Calculated properties

## CdSnAsSb (space group Cm)
r2SCAN+SOC results
density of states within about 0.4 eV of the Fermi energy: 0.072 states/eV per atom

## Ga3AlNSbAs2 (space group Pm)
PBEsol results
density of states within about 0.4 eV of the Fermi energy: 0.130 states/eV per atom
highest phonon frequency at q = 0 for the cell used in the calculation: 520.3 cm-1
excess enthalpy over a mechanical mixture of Pm Ga3AlNAs3 and Pm Ga3AlNSb3: 21.22 meV per atom

## Ti3Ni3In2Ga (space group Amm2)
LDA results
density of states within about 0.4 eV of the Fermi energy: 0.707 states/eV per atom

## La5PdSn2 (space group I4/mmm)
PBEsol results
density of states within about 0.4 eV of the Fermi energy: 1.067 states/eV per atom
G_VRH: 21.02 GPa
Young's modulus (Voigt–Reuss–Hill average): 55.89 GPa
highest phonon frequency at q = 0 for the cell used in the calculation: 143.8 cm-1
isotropic Poisson ratio (VRH): 0.330
longitudinal sound speed in the polycrystalline material: 3.276 km/s

## HfPtHg (space group P21/m)
TM results
density of states within about 0.4 eV of the Fermi energy: 0.435 states/eV per atom

## YLuCo2 (space group Pm)
r2SCAN results
density of states within about 0.4 eV of the Fermi energy: 1.020 states/eV per atom
highest phonon frequency at q = 0 for the cell used in the calculation: 284.9 cm-1
excess enthalpy over a mechanical mixture of Cmcm YCo and Cmcm LuCo: 3.188 meV per atom

## La4Hf3ZrGe4 (space group C2/m)
PBEsol results
density of states within about 0.4 eV of the Fermi energy: 1.188 states/eV per atom
highest phonon frequency at q = 0 for the cell used in the calculation: 204.9 cm-1
excess enthalpy over a mechanical mixture of I4/mmm LaZrGe and I4/mmm LaHfGe: 0.060 meV per atom

## Sc3AsS2 (space group C2/m)
HSE06 results
density of states within about 0.4 eV of the Fermi energy: 0.359 states/eV per atom

## CuC2As3 (space group Cmcm)
HSE06+D3(BJ) results
density of states within about 0.4 eV of the Fermi energy: 0.230 states/eV per atom

## Ba2Ga3Si (space group P6/mmm), (11-20) in-plane biaxial strain of -3%, no out-of-plane cell relaxation
optPBE-vdW results
density of states within about 0.4 eV of the Fermi energy: 0.497 states/eV per atom
total energy per atom referenced to zero strain: 17.52 meV per atom
⟨σ_∥⟩ (tension positive): -3.511 GPa

## WVC2 (space group P31m)
PBEsol results
density of states within about 0.4 eV of the Fermi energy: 0.372 states/eV per atom
G_VRH: 134.0 GPa
Young's modulus (Voigt–Reuss–Hill average): 349.9 GPa
second-order elastic constant C11: 459.2 GPa
second-order elastic constant C12: 222.3 GPa
second-order elastic constant C13: 182.6 GPa

## Ge4SSe7 (space group P3m1)
rVV10 results
density of states within about 0.4 eV of the Fermi energy: 0.436 states/eV per atom
G_VRH: 13.95 GPa
Young's modulus (Voigt–Reuss–Hill average): 37.03 GPa
second-order elastic constant C11: 94.22 GPa
second-order elastic constant C12: 40.44 GPa
second-order elastic constant C13: 25.05 GPa